Calculated properties

| Crystal | Space group | System | Theory | Remark | Result |
|---|---|---|---|---|---|
| aqueous Si-N scission with H₃PO₄ as the etching species (SiF₃-NHCH₃ cluster for SiCN) | - | 3 further explicit waters, etchant at 1 mol/L, associative path | ωB97M-V/SMD//B3LYP-D4 | this method missed its lab check | Gibbs free energy of the reactant complex relative to the separated reactants at 25 °C 32.5 kJ/mol; free energy of intermediate 1 (adduct) at 25 °C with respect to the separated reactants 14.3 kJ/mol; TS2 free energy vs. free reactants (2 H transfers, 25 °C) 18.5 kJ/mol; Gibbs free energy change from the separated reactants to the second intermediate, an adduct, at 25 °C -46.7 kJ/mol; relative Gibbs energy of the third transition state (Si-O bond formation, 25 °C, separated reactants = 0) -34.3 kJ/mol; Gibbs free energy of the third intermediate (adduct) relative to the separated reactants at 25 °C -65.3 kJ/mol |
| zinc-blende InP | F-43m | Sr on In's site, charge -1 | PBEsol (partly with r²SCAN force constants) + T-matrix | not checked against measurements; the defect's scattering is probably a little low; a charged defect's resonance can depend on the cell's size | f_res,min from the phonon scattering phase shifts, sharp or broad resonance 1.1 THz |
| α-cristobalite SiO₂(101) surface with 4.9 single silanol groups per nm² | - | band of the O-H stretch of hydrogen-bonded OH bonded to Si (one mode per cell) at the reacting site after the step Hf-O-H* + Ti(OMe)4 → Hf-O-Ti(OMe)3* + MeOH (earlier: HfCl4 binds at O-H and loses Cl as HCl, then H2O replaces the grafted group's Cl with OH, releasing HCl (three times)), 1.6 nm² cell | r²SCAN+rVV10 | such values missed their lab check in r2SCAN+rVV10; the product may have lower forms; rough for a hydrogen-bonded group | band position with Morse anharmonic correction 2777 1/cm |
| Ti | P6₃/mmc | unsupported Ø 0.61 nm nanowire with [2-1-10] axial orientation, made, 5 atoms per repeat | r2SCAN | this method missed its lab check on elements' work functions; partly reconstructed from the ideal cut; magnetic here, unlike the bulk, perhaps spuriously | electron work function 3.60 eV |
| a-SiO_x with x = 1.5 (simulation cell: Si₄₄O₆₆) | - | reaction Si-O + NH3 → Si-NH2 + H-O of one molecule with one Si-O bond, at one 1.64 Å bond picked for a low transition state, with the attacked Si bonded to 3 O and 1 Si, and the leaving O to 2 Si at an angle of 141° to the bond | PBE0-D3(BJ) on r²SCAN+rVV10 geometries | the same calculation in r2SCAN+rVV10 missed its lab check on reaction energies; the glass is a bond-switching model | ΔE_rxn (vs. free molecule + empty glass, negative = favourable) 0.40 eV |
| MgO | Fm-3m | antimony interstitial migration, path: the lowest for long-range travel, charge -1 | HSE06 | not checked against measurements | activation barrier for hopping 0.78 eV; volume of migration, defined as +∂Em/∂p 4.3 Å3; minimum ∂Em/∂ε_biax over orientations, (001) plane, tensile strain positive -91 meV/%; highest slope of migration energy vs. tensile biaxial strain in the (001) plane among hop orientations -46 meV/%; (∂Em/∂ε)_min over orientations, uniaxial stress along [110], tension positive -119 meV/%; (∂Em/∂ε)_max over orientations, uniaxial stress along [110], tension positive 32 meV/% |
| amorphous indium-zinc oxide (2:1 In:Zn) | - | Zn atom (bonded to 4 O; 3.98 Å from the defect) at an O vacancy holding two H (charge +2; as one H on metal and a hydroxyl; the missing O was bonded to 4 In; nearest metals In at 1.9 Å, In at 2.0 Å, In at 2.4 Å, In at 2.6 Å and In at 3.3 Å) | LAK on r²SCAN geometries | such values missed their lab check; a learned potential made the glass; includes a lasting rearrangement of the glass | zinc-67 quadrupolar coupling C_Q 44.7 MHz |
| amorphous gallium-zinc oxide (5:1 Ga:Zn) | - | O atom (bonded to 3 Ga; 2.55 Å from the defect) at an O vacancy holding two H (charge 0; as two H on metals; the missing O was bonded to 3 Ga; nearest metals Ga at 1.7 Å, Ga at 1.9 Å, Ga at 2.3 Å, Ga at 3.3 Å and Ga at 3.4 Å) | HSE06 on r²SCAN geometries | such values missed their lab check; a learned potential made the glass | electric quadrupole coupling constant C_Q of the O-17 nucleus 4.67 MHz |
| aqueous acid attack by H₃O⁺ on cluster-modeled SiO₂ (Si(OH)₃-OSi(OH)₂F) with hydrolytic Si-O bond rupture | - | 3 further explicit waters, etchant at 1 mol/L, associative path | B3LYP-D4/C-PCM | this method missed its lab check; a structure keeps a stray imaginary mode; probably too high, as the hydronium must stay beside the bond | ΔG at 25 °C from the lower to the upper of the two points defining the ωB97M-V barrier 98.4 kJ/mol |
| BP | F-43m | in tension along [110], other stresses relaxed | r2SCAN | - | true stress σ at a tensile strain of 15% 37.6 GPa; true stress σ at a tensile strain of 17.5% 40.3 GPa; true stress σ at a tensile strain of 20% 42.2 GPa |
| TS1 (Ge(SiH₃)(OH)₂-SiH₃ + HF, Ge–Si cleavage, SiGe cluster model, aq.) | - | 6 further explicit waters, etchant at 1 mol/L, associative path; at this point: Ge-F forms | ωB97M-V/SMD//B3LYP-D4 | - | WBI of the Ge–Si bond to the leaving group 0.94; intrinsic atomic orbital (IAO) charge on the Ge center 0.86 e; IAO charge q(Si) of the leaving atom 0.43 e; Wiberg bond index (WBI) for the incipient Ge–F bond 0.09 |
| RhAl | Pm-3m | suspended (110)-oriented film, 5.05 nm in thickness,, 24 atomic layers, 300 K, current along [1-10] | PBEsol on rescaled r²SCAN geometries | not checked against measurements | ballistic conductance per unit width for a Fermi level shift of -0.2 eV 22.4 G₀/nm; ballistic conductance per unit width for a Fermi level shift of -0.1 eV 23.0 G₀/nm; ballistic conductance per unit width for a Fermi level shift of +0.1 eV 27.0 G₀/nm; ballistic conductance per unit width for a Fermi level shift of +0.2 eV 31.9 G₀/nm |
| F-decorated Σ9 (221)[1-10] symmetric tilt grain boundary in fcc Ir | - | substituting for Ir, 2.25 solute atoms per nm² | r2SCAN | - | closest F-Ir approach 2.00 Å; F solute Bader net charge -0.66 e; expansion normal to the boundary relative to the clean boundary -0.08 Å |
| alpha-quartz GeO₂ | P3₁21 | hydrogen interstitial defect next to a hydrogen interstitial defect (Hᵢ–Hᵢ), charge 0, C2 symmetry, local vibrational mode: the 4th highest of 5, mainly a rattling of the whole H2 molecule, in a phonon gap | r2SCAN | may lie within the host's longitudinal optical band | fraction of the mode's kinetic energy on the other of the two defect H atoms 0.45; kinetic energy distribution (KED) fraction for one of the two H atoms in the defect 0.44; fraction of the mode's kinetic energy on a nearby O atom 0.02; polar angle θ of the displacement relative to c (other H of the two in the defect) 87 ° |
| SiH₂CH₃* on Si-terminated tetragonal MoSi₂(112) with Cl* preadsorbed at 8.1 nm⁻² | - | 1.24 nm² cell | optB88-vdW//rev-vdW-DF2 | the same calculation in rev-vdW-DF2 missed its lab check on clean surfaces; the surface itself rearranges; the layer rearranges into a higher form than its reference, and a lower one may exist; an adsorbed state may be short-lived; the layer has a lower arrangement that the search missed; may include a further rebuilding of the surface | formation energy relative to CH₄(g), SiH₄(g) and H₂(g) 0.32 eV; ΔΔE_ads vs. clean surface (positive = weaker binding) 0.98 eV |
| amorphous HfO₂ bearing 6.7 OH groups per square nanometer | - | C atom (in C9H17N2Zr; bonded to H, 2 C and Zr; one of 5 alike) of the adsorbed product of the step O-H* + ZrCp(NMe2)3 → O-Zr(C5H5)(NMe2)2* + HNMe2, coverage 0.84 per nm² | PBEsol ΔSCF on r²SCAN+rVV10 geometries | its lab check passed, but had no case like this; one small patch, and a learned potential made the glass; the product may have lower forms | C 1s binding energy (referenced to the vacuum level of the adsorbate-free surface, calibrated to one measured line) 288.97 eV |